According to PBEsol, Bi substituting for Mn in thortveitite-type Mn2P2O7 in C2/m (1 in 8) (remark: not the ground state) has a net spin magnetisation per cell of 36 Bohr magnetons and a largest atomic spin magnetic moment of 4.369 Bohr magnetons.